Calculated properties

Within PBEsol (partly with r2SCAN force constants) + T-matrix and Boltzmann transport, interstitial H in zinc-blende AlP (F-43m) (charge -1, no free-carrier scattering) (remark: the same calculation in r2SCAN missed its lab check on dopants that give free carriers; the defect's scattering is probably a little low; rough, as an atom is too loosely held to be harmonic) is found to have a defect density required to reduce the lattice thermal conductivity by 10% at 300 K of 4.6e+18 per cm³ and a defect density required to reduce the lattice thermal conductivity by 50% at 300 K of 8.2e+19 per cm³.
The reaction La-O-H* + InMe3 → La-O-InMe2* + CH4 (next cycle's ligand exchange; following O-H* + LaCp3 → O-La(C5H5)2* + CpH and then O-La(C5H5)2* + H2O → O-La(C5H5)(OH)* + CpH and then O-La(C5H5)(OH)* + H2O → O-La(OH)2* + CpH; the grafted La is bonded to two O and two OH of the surface) on (101) surface of α-cristobalite SiO₂ with 4.9 Q³ silanols per nm² (computational cell spanning 1.63 nm^2) was studied in r2SCAN+rVV10 (remark: the reference surface relaxed to a lower form; the starting fragment isn't quite the equation's), where its equilibrium length of the product's newly created In-O bond equals 2.12 angstrom.
An O atom (bonded to 1 Ga and 3 Zn; to 2 Ga and 2 Zn without the defect; 2.33 Å from the defect) at an O vacancy (charge +2; the missing O was bonded to 4 Zn; nearest metals Zn at 1.9 Å, Zn at 2.0 Å, Zn at 2.2 Å, Zn at 2.5 Å and Zn at 3.4 Å) in a-In–Ga–Zn–O with cation ratio In:Ga:Zn = 1:1:4 was studied in HSE06 on r2SCAN geometries (remark: such values missed their lab check; a learned potential made the glass; includes a lasting rearrangement of the glass), where its ¹⁷O quadrupole coupling C_Q (eQV_zz/h) equals -4.03 MHz.
Within r2SCAN-D4/SMD//B3LYP-D4, Si-Si oxidation in SiF₃-SiH₃ (Si cluster model) by aqueous H₂O₂ + HCl (multi-step oxidation pathway, 3 extra explicit waters, 1 mol L⁻¹ pre-associated etchant) (remark: this method missed its lab check; in ωB97M-V/SMD it lies below a neighboring minimum, so is no barrier from that side) is found to have a G(TS1) − G(separated reactants) for Si–O bond formation with H transfer at 25 °C of 34.6 kJ mol⁻¹.
the reaction Ta((CH3)3CN)(N(CH3)2)2(NH2)* → Ta((CH3)3CN)(N(CH3)2)(NH2)* + N(CH3)2* on N-terminated ε-TaN(10-11) was studied in r2SCAN+rVV10//rev-vdW-DF2 (remark: this method puts whole depositions too far uphill), where its ΔE_rxn (species adsorbed separately) equals -0.95 eV.
Within G0W0@ωB97X-D3(BJ)//ωB97X-D3(BJ), gaseous WO2(OMe)2 (name: dimethoxodioxotungsten) (remark: not checked against measurements) is found to have a vertical ionization energy from occupied level 13 (counted from the HOMO, degenerate levels as one) of 28.0 eV and a vertical ionization energy from occupied level 14 (counted from the HOMO, degenerate levels as one) of 31.4 eV.
Within PBEsol on HSE06 geometries, Os substituting for Al (OsAl) in AlN (aluminum nitride) (charge -1, spin 1, about C3v symmetry, nucleus: Al with 4 N at 1.82 to 1.90 Å, 3.14 Å from the atom with the most spin, mean of 6 alike) (remark: the isotropic part lacks core polarization) is found to have an isotropic hyperfine parameter a for ²⁷Al of 12.6 MHz and an axial part b of the aluminum-27 hyperfine interaction (A∥ = A_iso + 2b) of -0.82 MHz.
Within hybrid DFT (HSE06), Ca on Sn's site in rutile SnO2 (P42/mnm) (charge 0, spin 1, about C2v symmetry, nucleus: Sn with 6 O at 2.04 to 2.07 Å, 4.73 Å from the atom with the most spin, mean of 4 alike) is found to have a local spin population from Voronoi analysis of 0.000 electrons and a d-projected spin magnetization within the atom's PAW sphere of 0.001 electrons.
Within a collision-limit estimate on ωB97M(2)//PBE0-D3(BJ), the gas-phase reaction Hf(OMe)3(OtBu) → Hf(OMe)3 + OtBu (remark: not checked against measurements) is found to have a log10 of an upper bound on the high-pressure rate constant in s⁻¹ at 200 °C of -34.9, a log10 of an upper bound on the high-pressure rate constant in s⁻¹ at 300 °C of -25.2 and a log10 of an upper bound on the high-pressure rate constant in s⁻¹ at 400 °C of -18.4.
The Fe–Si complex (FeGa–SiGa) in GaN (gallium nitride) (charge 0, C1 symmetry, local vibrational mode: the 3rd highest of 8, mainly a stretch of N-Si) was studied in DFT (r2SCAN) (remark: may lie within the host's longitudinal optical band), where its harmonic vibrational wavenumber equals 767 cm⁻¹, its harmonic frequency with the defect's ²⁸Si replaced by ³⁰Si equals 765 cm⁻¹ and its harmonic frequency ω with nitrogen-15 substituted for one nitrogen-14 atom at a distance of 1.79 Å from the defect's silicon equals 752 cm⁻¹.
Within r2SCAN+rVV10//rev-vdW-DF2, HCl adsorbed on Al/Rh-terminated RhAl(110) precovered with 6.9 Cl per nm² (1.01 nm² cell) (remark: the same calculation in rev-vdW-DF2 missed its lab check on clean surfaces; an adsorbed state may be short-lived) is found to have an adsorption energy E_ads (negative = bound) of -0.44 eV.
Er on Al's site in Al4Sb3As (P-43m) (an ordered alloy, with the pure elements as reservoirs) was studied in r2SCAN+rVV10 with HSE06 band edges (remark: the guest's 4f shell is frozen; not checked against measurements), where its formation energy (EF = Eg/2) equals -0.31 eV and its lowest-formation-energy charge state at midgap equals 0.00 e.